First-principles data

According to DD-RSH-CAM, Y₂Hf₂O₅Se₂ (I4/mmm, #139) has a calculated DD-RSH-CAM band gap of 3.56 eV.